| Compound | Symmetry | Theory | Result |
|---|---|---|---|
| NaSc(BH4)4 | Cmcm | r2SCAN shifted to the HSE06 gap | refractive index at long wavelengths 1.61; electronic permittivity 2.58; refractive index at 589 nm 1.63; birefringence at long wavelengths 0.003; birefringence at 589 nm 0.003; Abbe number 36 |
| Mg2 P2 Zn1 | P3m1 | r2SCAN shifted to the HSE06 gap | refractive index at long wavelengths 3.02; electronic permittivity 9.10; refractive index at 589 nm 3.39; birefringence at long wavelengths 0.088; birefringence at 589 nm 0.139; onset of direct absorption at 1 per μm 2.35 eV |